Calculated properties

Calculations on Ag₃CaSn₃ (R-3) with r2SCAN yield a Drude plasma energy ħΩ_p of 2.52 eV, an rms electron group velocity at EF of 5.45 ×10⁵ m/s, a bulk resistivity × electron mean free path of 45.7 ×10⁻¹⁶ Ω m², a lowest Drude plasma frequency of 2.32 eV, a largest principal value of ωp of 2.61 eV and a resistivity–mean free path product along the best axis of 42.9 ×10⁻¹⁶ Ω m². With r2SCAN, we obtain for O₃OsPb (Fd-3m) a volume dependence of the magnetic moment, ∂ln m/∂ln V of 1.59 and a modulus of hydrostatic compression of 166 GPa.